DFT results

Q: What does HISS give for AlB2-type TaB₂?
A: The D(E) averaged from about 0.4 eV below to about 0.4 eV above E_F is 0.257 states/eV per atom.

Task: estimate the BEEF-vdW result for NbWMo₂ [Fm3̄m].
Answer: D(E) averaged from about 0.4 eV below to about 0.4 eV above E_F 0.506 states/eV per atom

Q: What does r2SCAN meta-GGA give for a substitutional As impurity at the Nb site (As_Nb) in Nb₂C [P3̄m1] (1 in every 18 substituted)?
A: The D(E) averaged from about 0.4 eV below to about 0.4 eV above E_F is 0.365 states/eV per atom.

Q: What does r²SCAN+SOC give for a neutral H interstitial in Y2RhPt5 [Pbam] (32-atom cell)?
A: The D(E) averaged from about 0.4 eV below to about 0.4 eV above E_F is 0.702 states/eV per atom.